DFT results

Formula; Space group; Case; Method; Remark; E_form [eV per atom]
monoclinic O₈TiV₂W; P2; superlattice period 1 + 1; SCAN; doubtful: it includes the strain energy of another functional's geometry; -2.8
trigonal HgMgTe₂; P3m1; -; SevenNet-0+D3(BJ) (machine-learned potential); -; -0.4